Computed values

| Compound | Space group | Case | Functional | Remark | Result |
|---|---|---|---|---|---|
| rhombohedral RuI3 (ruthenium(III) iodide) | R-3, rhombohedral | two-dimensional (2D) nanosheet, 2-layer-thick film | PBEsol+DMFT | - | largest lasting moment of a d shell in the paramagnet 0.546 μB; largest instantaneous moment of a d shell 1.485 μB; mass enhancement of the quasiparticles 1.517 |
| orthorhombic CoIr3Si2 | Pmc21, orthorhombic | neutral Co(Ir) center (next to 8 Ir and 5 Si), 24-site supercell | PBEsol+DMFT | - | largest lasting moment of a d shell in the paramagnet 0.515 μB; largest instantaneous moment of a d shell 1.487 μB |
| hexagonal VTe2 (vanadium ditelluride) | P-6m2, hexagonal | - | PBEsol+DMFT | - | largest lasting moment of a d shell in the paramagnet 0.889 μB; largest instantaneous moment of a d shell 2.069 μB |
| trigonal RuAgKF6 | P312, trigonal | neutral Ag(i) center, 27-site supercell | PBEsol+DMFT | doubtful: the cells may be in different spin or electronic states, so their differences needn't come from the stated change | largest lasting moment of a d shell in the paramagnet 0.961 μB; largest instantaneous moment of a d shell 1.297 μB |
| tetragonal ZnRh2Ir(1 0 0) surface | I-4m2, tetragonal | film thickness 3.8 Å | PBEsol+DMFT | - | largest lasting moment of a d shell in the paramagnet 0.225 μB; largest instantaneous moment of a d shell 1.267 μB; mass enhancement of the quasiparticles 1.194 |
| Cr8Co | I4/mmm | neutral C interstitial, 27-atom cell | PBEsol+DMFT | - | largest lasting moment of a d shell in the paramagnet 0.614 μB; largest instantaneous moment of a d shell 1.972 μB |
| cubic AlCo2Si | Fm-3m, cubic | - | PBEsol+DMFT | - | largest lasting moment of a d shell in the paramagnet 0.302 μB; largest instantaneous moment of a d shell 1.320 μB; mass enhancement of the quasiparticles 1.596 |
| cubic AlIrFeNb | F-43m, cubic | - | PBEsol+DMFT | - | largest lasting moment of a d shell in the paramagnet 1.226 μB; largest instantaneous moment of a d shell 1.982 μB; mass enhancement of the quasiparticles 3.050 |